DFT results

Task: estimate the HSE06 result for Mg2Cu3Ga intermetallic (P63/mmc).
Answer: mean density of states in a window of roughly ±0.4 eV centred on EF 0.230 states/eV per atom

Q: What does vdW-DF-cx give for Ba2Ga7Sn intermetallic (P-4m2) (remark: doubtful)?
A: The mean density of states in a window of roughly ±0.4 eV centred on EF is 0.311 states/eV per atom.

Task: estimate the PBEsol result for a neutral missing P atom (site 3 of 4) in Au4AlP10 (gold aluminum phosphide) (R3m) (30-atom supercell).
Answer: mean density of states in a window of roughly ±0.4 eV centred on EF 0.220 states/eV per atom

Q: What does PBEsol give for Zr4NbGa3 intermetallic (I4/mcm)?
A: The mean density of states in a window of roughly ±0.4 eV centred on EF is 0.951 states/eV per atom.